{"compound": "InMe3 adsorbed on α-cristobalite SiO2(101) with 4.9 Si-CH3 per nm²", "system": "non-dissociative adsorption, θ = 0.61 nm⁻²", "method": "ωB97M-V//r2SCAN+rVV10", "remark": "not checked against measurements", "adsorption energy E_ads (negative = exothermic) [eV]": -0.55}